Computed values

* Al2PAs (space group R3m), under biaxial strain of -1.6% in the (10-10) plane: HSE06 theoretical Eg (direct) 2.890 eV, E_strain 6.052 meV per atom, mean in-plane stress σ∥ (positive = tensile) -2.803 GPa
* Hf3V2O10 (space group R-3m): PBEsol electronic density of states near the Fermi level (within about 0.4 eV) 0.305 states/eV per atom, spin polarization near the Fermi level 99.94 %, largest local magnetic moment (spin contribution) 1.070 Bohr magnetons